Calculated properties

Task: estimate the r²SCAN result for HfInN2 (space group #123).
Answer: density of states within about 0.4 eV of the Fermi level 0.271 states/eV per atom, highest zone-centre vibration of the computed cell 498.9 cm⁻¹ and energy of mixing from HfN and InN in the Fm-3m structure 193.7 meV/atom

Task: estimate the optB86b-vdW result for Y6NbS12 (space group #148).
Answer: density of states within about 0.4 eV of the Fermi level 0.508 states/eV per atom

Task: estimate the LDA result for Ca2MnN2 (space group C2/m) (remark: not the ground state).
Answer: density of states within about 0.4 eV of the Fermi level 0.550 states/eV per atom, spin polarisation near the Fermi level 29.89 % and largest spin moment on one atom 0.803 μB

Task: estimate the r2SCAN+SOC result for Sc2PbGe (space group #6).
Answer: density of states within about 0.4 eV of the Fermi level 0.539 states/eV per atom and energy of mixing from ScPb and ScGe in the Cmcm structure 80.90 meV/atom

Task: estimate the rVV10 result for Hf2ZrS2Te2Se2 (space group #12).
Answer: density of states within about 0.4 eV of the Fermi level 0.203 states/eV per atom and energy of mixing from Hf2ZrS2Se4 and Hf2ZrS2Te4 in the C2/m structure 0.761 meV/atom

Q: What does HSE06 give for D019 WIr3?
A: The density of states within about 0.4 eV of the Fermi level is 0.409 states/eV per atom.

Q: What does rVV10 give for Zr3S2Se2Te2 (space group #12)?
A: The density of states within about 0.4 eV of the Fermi level is 0.244 states/eV per atom, the shear modulus (Hill average) is 19.56 GPa, the Young's modulus (Hill average) is 48.23 GPa, the highest zone-centre vibration of the computed cell is 301.5 cm⁻¹ and the Poisson's ratio (Hill average) is 0.233.

Task: estimate the GFN1-xTB (tight binding) result for Ge2Si3C2 (space group R3m) (at 2 GPa).
Answer: density of states within about 0.4 eV of the Fermi level 0.138 states/eV per atom

Task: estimate the HSE12 result for Ag2ZnSe4 (space group #88) (on the lattice of Ag2CdSe4).
Answer: density of states within about 0.4 eV of the Fermi level 0.170 states/eV per atom

Task: estimate the PBEsol result for B19 TiNi (remark: doubtful: it relaxed to a cell whose proportions differ from the given one's by over 8%).
Answer: density of states within about 0.4 eV of the Fermi level 1.077 states/eV per atom, Drude plasma energy (mean over directions) 4.606 eV and resistivity times mean free path, ρλ (mean over directions) 7.491 10⁻¹⁶ Ω m²

Task: estimate the PBEsol result for HfMo3Zr2C2N4 (space group #38).
Answer: density of states within about 0.4 eV of the Fermi level 0.510 states/eV per atom and highest zone-centre vibration of the computed cell 710.8 cm⁻¹

Q: What does r2SCAN+rVV10+SOC give for Ti6HfSiC4 (space group P-6m2) (on the lattice of Ti6AlSiC4)?
A: The density of states within about 0.4 eV of the Fermi level is 0.402 states/eV per atom.

Q: What does PBEsol give for Ti2WAl3 (space group #10)?
A: The density of states within about 0.4 eV of the Fermi level is 0.600 states/eV per atom and the highest zone-centre vibration of the computed cell is 364.6 cm⁻¹.

Q: What does rev-vdW-DF2 give for BaSr3Al8 (space group P3m1) (on the lattice of BaCa3Al8)?
A: The density of states within about 0.4 eV of the Fermi level is 0.475 states/eV per atom.

Task: estimate the LDA result for Hf6Nb2CrIn3 (space group #65).
Answer: density of states within about 0.4 eV of the Fermi level 0.913 states/eV per atom

Q: What does MS1 give for Nb3Mo3Al2C4 (space group #156)?
A: The density of states within about 0.4 eV of the Fermi level is 0.542 states/eV per atom.

Q: What does r2SCAN+rVV10+SOC give for Ta2NbRu6Pt3 (space group #12)?
A: The density of states within about 0.4 eV of the Fermi level is 0.682 states/eV per atom.

Task: estimate the rVV10 result for WSn3S3Se5 (space group P3m1).
Answer: density of states within about 0.4 eV of the Fermi level 0.303 states/eV per atom, shear modulus (Hill average) 19.88 GPa, Young's modulus (Hill average) 50.67 GPa, elastic constant C11 108.8 GPa, elastic constant C12 33.25 GPa and elastic constant C13 16.72 GPa

Q: What does WC give for Ti3CrN4 (space group #221)?
A: The density of states within about 0.4 eV of the Fermi level is 0.419 states/eV per atom, the spin polarisation near the Fermi level is -1.03 % and the largest spin moment on one atom is 2.151 μB.

Q: What does PBEsol give for AgInSn (space group #46)?
A: The density of states within about 0.4 eV of the Fermi level is 0.392 states/eV per atom and the energy of mixing from AgIn2 and AgSn2 in the I4/mcm structure is -3.641 meV/atom.

Q: What does rVV10 give for Ni2InF8 (space group #12) (remark: not the ground state)?
A: The density of states within about 0.4 eV of the Fermi level is 0.344 states/eV per atom, the spin polarisation near the Fermi level is 34.92 % and the largest spin moment on one atom is 1.266 μB.

Task: estimate the PBEsol result for AlB2-type HfB2 (space group P6/mmm).
Answer: density of states within about 0.4 eV of the Fermi level 0.101 states/eV per atom, Drude plasma energy (mean over directions) 4.736 eV, Drude plasma energy (in the basal plane) 4.816 eV, Drude plasma energy (along c) 4.572 eV, resistivity times mean free path, ρλ (mean over directions) 21.61 10⁻¹⁶ Ω m² and resistivity times mean free path, ρλ (in the basal plane) 20.90 10⁻¹⁶ Ω m²

Task: estimate the PBEsol result for FeRuSi2 (space group #123) (remark: doubtful: the average over energy may be far from the value at the Fermi level itself, and can even change the other way).
Answer: density of states within about 0.4 eV of the Fermi level 0.311 states/eV per atom

Task: estimate the PBEsol result for HfRu2TiO8 (space group Cmmm).
Answer: density of states within about 0.4 eV of the Fermi level 0.572 states/eV per atom, shear modulus (Hill average) 87.96 GPa, Young's modulus (Hill average) 235.3 GPa, Poisson's ratio (Hill average) 0.337, longitudinal speed of sound in a polycrystal 7.129 km/s and transverse speed of sound in a polycrystal 3.531 km/s

Q: What does PBEsol give for Ga6AlBi7 (space group #160) (on the lattice of Ga6AlSb7)?
A: The density of states within about 0.4 eV of the Fermi level is 0.082 states/eV per atom.

Q: What does LDA give for SrIrFeGe2 (space group F222)?
A: The density of states within about 0.4 eV of the Fermi level is 0.785 states/eV per atom, the spin polarisation near the Fermi level is -42.60 % and the largest spin moment on one atom is 0.936 μB.

Task: estimate the r2SCAN+SOC result for CoGe2 (space group #64) (-0.75% biaxial strain in the (001) plane).
Answer: density of states within about 0.4 eV of the Fermi level 0.384 states/eV per atom

Task: estimate the SG4 result for Ca2ZnCdSi2 (space group C2/m).
Answer: density of states within about 0.4 eV of the Fermi level 0.228 states/eV per atom

Q: What does PBEsol give for cherepanovite (RhAs)?
A: The density of states within about 0.4 eV of the Fermi level is 0.473 states/eV per atom.

Task: estimate the BEEF-vdW result for ZrV5 (space group #10).
Answer: density of states within about 0.4 eV of the Fermi level 1.725 states/eV per atom

Q: What does rVV10 give for Pt5S3Se5Te2 (space group #156)?
A: The density of states within about 0.4 eV of the Fermi level is 0.318 states/eV per atom, the shear modulus (Hill average) is 24.77 GPa, the Young's modulus (Hill average) is 63.58 GPa, the elastic constant C11 is 148.8 GPa, the elastic constant C12 is 51.20 GPa and the elastic constant C13 is 31.41 GPa.

Task: estimate the HSE03 result for IrCo2Ga3 (space group P4/mmm).
Answer: density of states within about 0.4 eV of the Fermi level 0.326 states/eV per atom, spin polarisation near the Fermi level -35.41 % and largest spin moment on one atom 1.341 μB